* oxygen vacancy close to the interface between amorphous Al2O3 and (-201) β-Ga2O3, 3.3 Å into the β-Ga2O3 from interface 1, at a site bonded to 3 Ga: HISS (remark: one site in one model; shallow levels aren't counted) stable charge with the Fermi level at the VBM of β-Ga2O3 2 e, stable charge with the Fermi level at the CBM of β-Ga2O3 0.00 e